Simulation summary

triclinic Li<sub>12</sub>Fe<sub>4</sub>NbO<sub>3</sub>(HPO<sub>4</sub>)<sub>3</sub>(PO<sub>4</sub>)<sub>4</sub>(OH) (No. 1) | r2SCANh | E<sub>g</sub> (r2SCANh): 2.86 eV